Simulation summary

Q: What does LDA give for a sheet of Mo3S4Se2 (Cm) (1 layer) (remark: doubtful)?
A: The hole mass (harmonic mean over directions) is 0.619 m_e.